r2SCAN+U shifted to the HSE06 gap predicts that LiGdMnO3 (Cmcm, #63) has a refractive index at 589 nm (along a) of 2.08, a refractive index at 589 nm (along b) of 2.11 and a refractive index at 589 nm (along c) of 2.11.
r2SCAN+rVV10 shifted to the HSE06 gap gives (H3O)VF6 (P-1) a refractive index at 589 nm (at 39° from a) of 1.71, a refractive index at 589 nm (at 36° from c) of 1.73 and a refractive index at 589 nm (at 10° from b) of 1.74.
r2SCAN shifted to the HSE06 gap gives MgScVS4 (Imma) a refractive index at 589 nm (along a) of 2.72, a refractive index at 589 nm (along b) of 2.64 and a refractive index at 589 nm (along c) of 2.85.
r2SCAN+rVV10 shifted to the HSE06 gap predicts that C12H24MnN10O8 (P-1, #2) has a refractive index at 589 nm (at 44° from b) of 1.47, a refractive index at 589 nm (at 35° from c) of 1.73 and a refractive index at 589 nm (at 27° from a) of 1.83.
r2SCAN shifted to the HSE06 gap gives KVO2(SeO4)·3H2O (P2_1, #4) a refractive index at 589 nm (at 4° from a) of 1.67, a refractive index at 589 nm (along b) of 1.72 and a refractive index at 589 nm (nearly perpendicular to the ab plane) of 1.79.
r2SCAN+rVV10 shifted to the HSE06 gap gives NaYbCl4 (P2/c, #13) a refractive index at 589 nm (at 36° from c) of 1.69, a refractive index at 589 nm (at 4° from b) of 1.74 and a refractive index at 589 nm (at 37° from a) of 1.75.
r2SCAN+rVV10 shifted to the HSE06 gap gives GeAtBr (P3m1) a refractive index at 589 nm (across c) of 3.21 and a refractive index at 589 nm (along c) of 2.98.
r2SCAN+rVV10 shifted to the HSE06 gap predicts that BaAgNbSe4 (P2_1/m, #11) has a refractive index at 589 nm (at 34° from c) of 3.05, a refractive index at 589 nm (along b) of 3.11 and a refractive index at 589 nm (at 49° from a) of 3.37.
r2SCAN+rVV10 shifted to the HSE06 gap predicts that Pb3CuO4 (Cmcm, #63) has a refractive index at 589 nm (along a) of 2.77, a refractive index at 589 nm (along b) of 2.18 and a refractive index at 589 nm (along c) of 2.26.
r2SCAN shifted to the HSE06 gap gives Na(N2H4)2(BH4) (Cc, #9) a refractive index at 589 nm (along b) of 1.53, a refractive index at 589 nm (at 34° from a) of 1.53 and a refractive index at 589 nm (at 45° from c) of 1.55.
r2SCAN shifted to the HSE06 gap predicts that AgCu2F6 (P21/c) has a refractive index at 589 nm (at 43° from c) of 1.81, a refractive index at 589 nm (along b) of 2.07 and a refractive index at 589 nm (at 25° from a) of 2.08.
r2SCAN+U shifted to the HSE06 gap gives LiTl2Cr3F12 (C2) a refractive index at 589 nm (at 57° from c) of 1.61, a refractive index at 589 nm (along b) of 1.61 and a refractive index at 589 nm (at 21° from a) of 1.65.
r2SCAN shifted to the HSE06 gap gives SmEr3S6 (P2_1/m, #11) a refractive index at 589 nm (at 5° from a) of 2.64, a refractive index at 589 nm (along b) of 2.67 and a refractive index at 589 nm (nearly perpendicular to the ab plane) of 2.68.
r2SCAN+rVV10 shifted to the HSE06 gap gives BaCaTe2 (P6_3/mmc, #194) a refractive index at 589 nm (across c) of 2.55 and a refractive index at 589 nm (along c) of 2.71.
r2SCAN shifted to the HSE06 gap gives LiAgCuCl4 (Imma) a refractive index at 589 nm (along a) of 2.64, a refractive index at 589 nm (along b) of 2.30 and a refractive index at 589 nm (along c) of 2.53.
r2SCAN+rVV10 shifted to the HSE06 gap predicts that C4H14Cl4N2Sn (P21/c) has a refractive index at 589 nm (at 49° from a) of 1.70, a refractive index at 589 nm (along b) of 1.70 and a refractive index at 589 nm (at 28° from c) of 1.72.
r2SCAN+rVV10 shifted to the HSE06 gap predicts that TiSn(PO4)2 (P21/m) has a refractive index at 589 nm (at 38° from a) of 1.98, a refractive index at 589 nm (at 47° from c) of 2.11 and a refractive index at 589 nm (along b) of 2.16.
r2SCAN+rVV10 shifted to the HSE06 gap predicts that Fr2AgAs (Cmcm, #63) has a refractive index at 589 nm (along a) of 3.02, a refractive index at 589 nm (along b) of 3.50 and a refractive index at 589 nm (along c) of 3.81.
r2SCAN shifted to the HSE06 gap predicts that Y2NpN4 (Pbam, #55) has a refractive index at 589 nm (along a) of 2.82, a refractive index at 589 nm (along b) of 2.89 and a refractive index at 589 nm (along c) of 2.85.
r2SCAN shifted to the HSE06 gap gives Dy3CuSnSe7 (P6_3, #173) a refractive index at 589 nm (across c) of 3.23 and a refractive index at 589 nm (along c) of 3.15.
r2SCAN+rVV10 shifted to the HSE06 gap gives TlScGeCl6 (P312, #149) a refractive index at 589 nm (across c) of 2.04 and a refractive index at 589 nm (along c) of 1.98.
r2SCAN shifted to the HSE06 gap gives Li2PaSe3 (Immm, #71) a refractive index at 589 nm (along a) of 2.62, a refractive index at 589 nm (along b) of 2.63 and a refractive index at 589 nm (along c) of 2.48.
r2SCAN shifted to the HSE06 gap gives CuAsO4 (I-4) a refractive index at 589 nm (across c) of 2.78 and a refractive index at 589 nm (along c) of 2.23.
r2SCAN+rVV10 shifted to the HSE06 gap gives C32H30Cl2N6Pd (C2) a refractive index at 589 nm (at 48° from c) of 1.75, a refractive index at 589 nm (along b) of 1.78 and a refractive index at 589 nm (at 21° from a) of 1.91.
r2SCAN shifted to the HSE06 gap gives CdAl4O7 (C2/c) a refractive index at 589 nm (at 17° from a) of 1.65, a refractive index at 589 nm (along b) of 1.66 and a refractive index at 589 nm (at 32° from c) of 1.68.
r2SCAN+U+rVV10 shifted to the HSE06 gap predicts that CdI2-type CoI2 has a refractive index at 589 nm (across c) of 2.46 and a refractive index at 589 nm (along c) of 2.38.
r2SCAN+U shifted to the HSE06 gap predicts that YCrF7 (P2_1/c, #14) has a refractive index at 589 nm (along b) of 1.58, a refractive index at 589 nm (at 14° from c) of 1.62 and a refractive index at 589 nm (at 41° from a) of 1.68.
r2SCAN shifted to the HSE06 gap predicts that CaCeGeO5 (C2/c) has a refractive index at 589 nm (at 7° from a) of 1.87, a refractive index at 589 nm (along b) of 1.91 and a refractive index at 589 nm (nearly perpendicular to the ab plane) of 1.97.
r2SCAN+U shifted to the HSE06 gap predicts that Cr3Sb(PO4)4 (Pm, #6) has a refractive index at 589 nm (along b) of 1.96, a refractive index at 589 nm (at 30° from c) of 1.96 and a refractive index at 589 nm (at 30° from a) of 1.98.
r2SCAN+rVV10 shifted to the HSE06 gap predicts that C2H12ClNNa2O8P2 (P2_1/m, #11) has a refractive index at 589 nm (along b) of 1.55, a refractive index at 589 nm (at 15° from a) of 1.57 and a refractive index at 589 nm (at 30° from c) of 1.59.
r2SCAN+U shifted to the HSE06 gap predicts that Mn12O7F17 (P1, #1) has a refractive index at 589 nm (at 48° from b) of 1.72, a refractive index at 589 nm (at 28° from c) of 1.91 and a refractive index at 589 nm (at 47° from b) of 2.79.
r2SCAN+rVV10 shifted to the HSE06 gap gives K2CaHfSe4 (P2/m) a refractive index at 589 nm (at 38° from c) of 2.40, a refractive index at 589 nm (at 21° from a) of 2.67 and a refractive index at 589 nm (along b) of 2.70.